First-principles data

A surface Hf atom (bonded to 5 F and O, and to N of the adsorbate; 0.7 Å below the adsorbate-free surface's top heavy atom) beside intact adsorbed ZrCp(NMe2)3 on fluorinated (1̄11) facet of m-HfO₂ (θ_F = 18.3 nm⁻²) (areal coverage of 0.76 per square nanometer) was studied in PBEsol ΔSCF on r2SCAN+rVV10 geometries (remark: its lab check passed, but had no case like this; the surface is metastable, as it has a lower form; partly dissociated, with a bond stretched by over 18%; its calibration, in a metal, may not carry over; a bond of the surface opens; less sure, as electrons probably drifted into a level that the hole pulls down; less sure for a transition metal in a compound), where its Hf 4f7/2 binding energy (referenced to the vacuum level of the adsorbate-free surface, calibrated to one measured line) equals 24.77 eV.